* SrS₃(010) surface (Aea2): r2SCAN+rVV10 γ_surf 0.4 J/m2
* Ca2Al2O5 (Ima2), (110) surface, another cut: r2SCAN meta-GGA (remark: may be polar) γ_surf 2.3 J/m2
* Y₅Pt₃(101̄2) surface (P6₃/mcm): r2SCAN meta-GGA γ_surf 1.0 J/m2
* Nd₄InTe₃(100) surface (I4/mmm): r2SCAN meta-GGA γ_surf 0.5 J/m2
* Ce₃Ga(210) surface (Pm3̄m): r2SCAN meta-GGA γ_surf 1.1 J/m2
* ilmenite AgSbO₃(0001) surface: r2SCAN+rVV10 γ_surf 0.5 J/m2
* Mn2Te3O8 (C2/c), (111) surface: r2SCAN+U γ_surf 0.4 J/m2
* Cd3Te2S (P3m1), (10-10) surface: r2SCAN+rVV10 γ_surf 0.5 J/m2